When NiRhP (P4/nmm, no. 129) is calculated with r2SCAN, the closest Rh–P contact distance is 2.24 Å and the closest Ni–P contact distance is 2.26 Å.
We ran r2SCAN on SrSi(PO4)2 (C2/m, no. 12) and found that its closest P–O contact distance is 1.51 Å, its closest Si–O contact distance is 1.72 Å and its closest Sr–O contact distance is 2.60 Å.
We ran r2SCAN on TiPd4Al5 (P4/mmm, no. 123) and found that its closest Pd–Al contact distance is 2.63 Å and its closest Ti–Al contact distance is 2.82 Å.
When Ba3AlS4Cl (Pnma) is calculated with r²SCAN+rVV10, the closest Al–S contact distance is 2.21 Å, the closest Ba–S contact distance is 3.04 Å and the closest Ba–Cl contact distance is 3.15 Å.
When samarium(III) bromide (Cmcm, no. 63) is calculated with r²SCAN+rVV10, the closest Sm–Br contact distance is 2.87 Å.
When lithium aluminum selenide (Pna21, no. 33) is calculated with r2SCAN, the closest Al–Se contact distance is 2.39 Å and the closest Li–Se contact distance is 2.54 Å.
When PtSnSe4 (C2/m) is calculated with r²SCAN+rVV10, the closest Pt–Se contact distance is 2.52 Å and the closest Sn–Se contact distance is 2.69 Å.
We ran r²SCAN+rVV10 on NaCl-type calcium selenide and found that its closest Ca–Se contact distance is 2.95 Å.
We ran r²SCAN+rVV10 on Ba2HoInSe5 (Cmc21, no. 36) and found that its closest In–Se contact distance is 2.52 Å, its closest Ho–Se contact distance is 2.73 Å and its closest Ba–Se contact distance is 3.26 Å.
When Zn2NCl (Pna21, no. 33) is calculated with r2SCAN, the closest Zn–N contact distance is 1.85 Å and the closest Zn–Cl contact distance is 2.42 Å.
We ran r2SCAN on HgZn2S3 (Fdd2, no. 43) and found that its closest Zn–S contact distance is 2.32 Å and its closest Hg–S contact distance is 2.55 Å.
When tin(IV) selenite (Pa-3, no. 205) is calculated with r2SCAN, the closest Se–O contact distance is 1.71 Å and the closest Sn–O contact distance is 2.05 Å.
When lead hexafluorozirconate (Cmme, no. 67) is calculated with r2SCAN, the closest Zr–F contact distance is 2.04 Å and the closest Pb–F contact distance is 2.45 Å.
When BaGe(AsO4)2 (C2/m, no. 12) is calculated with r2SCAN, the closest As–O contact distance is 1.66 Å, the closest Ge–O contact distance is 1.85 Å and the closest Ba–O contact distance is 2.76 Å.
When LaYCu2O2Se2 (P4mm) is calculated with r2SCAN, the closest Y–O contact distance is 2.25 Å, the closest La–O contact distance is 2.37 Å and the closest Cu–Se contact distance is 2.49 Å.
When K2BeO2 (P21/c, no. 14) is calculated with r2SCAN, the closest Be–O contact distance is 1.49 Å and the closest K–O contact distance is 2.65 Å.
We ran r²SCAN+U on MnHfF6 (R-3, no. 148) and found that its closest Hf–F contact distance is 2.00 Å and its closest Mn–F contact distance is 2.11 Å.
When spinel HgAl2S4 is calculated with r2SCAN, the closest Al–S contact distance is 2.43 Å and the closest Hg–S contact distance is 2.50 Å.
When SrGaPO (P63mc, no. 186) is calculated with r2SCAN, the closest Ga–O contact distance is 1.86 Å, the closest Ga–P contact distance is 2.41 Å and the closest Sr–O contact distance is 2.41 Å.
We ran r²SCAN+U on Ag2CrF6 (P-1, no. 2) and found that its closest Cr–F contact distance is 1.84 Å and its closest Ag–F contact distance is 2.35 Å.
We ran r2SCAN on TiSnF6 (Fm-3m) and found that its closest Ti–F contact distance is 1.88 Å and its closest Sn–F contact distance is 2.39 Å.
We ran r2SCAN on Lu2CdS4 (Fd-3m) and found that its closest Cd–S contact distance is 2.55 Å and its closest Lu–S contact distance is 2.68 Å.
We ran r²SCAN+rVV10 on LaSbTe (P4/nmm, no. 129) and found that its dNN(Sb–Sb) is 3.11 Å and its closest La–Te contact distance is 3.24 Å.
We ran r2SCAN on wurtzite aluminum phosphide and found that its closest Al–P contact distance is 2.37 Å.
When LiNi2P2 (I4/mmm, no. 139) is calculated with r2SCAN, the dNN(P–P) is 2.16 Å, the closest Ni–P contact distance is 2.22 Å and the closest Li–P contact distance is 2.85 Å.
When CsTe2O6 (R-3m, no. 166) is calculated with r2SCAN, the closest Te–O contact distance is 1.90 Å and the closest Cs–O contact distance is 3.20 Å.
When NaAlTe2 (I4/mcm, no. 140) is calculated with r²SCAN+rVV10, the closest Al–Te contact distance is 2.64 Å and the dNN(Na–Na) is 3.41 Å.
We ran r2SCAN on cobalt(II) telluride (P63/mmc, no. 194) and found that its dNN(Co–Co) is 2.67 Å and its closest Co–Te contact distance is 2.68 Å.
When La3OsO7 (Cmcm, no. 63) is calculated with r2SCAN, the closest Os–O contact distance is 1.97 Å and the closest La–O contact distance is 2.33 Å.
We ran r²SCAN+U on CaV(PO4)2 (C2/m) and found that its closest P–O contact distance is 1.50 Å, its closest V–O contact distance is 1.83 Å and its closest Ca–O contact distance is 2.37 Å.
When Ba2CaO3 (P-3m1, no. 164) is calculated with r2SCAN, the closest Ca–O contact distance is 2.52 Å and the closest Ba–O contact distance is 2.72 Å.
When Cu2SnO3 (Imm2, no. 44) is calculated with r2SCAN, the closest Cu–O contact distance is 1.96 Å and the closest Sn–O contact distance is 1.99 Å.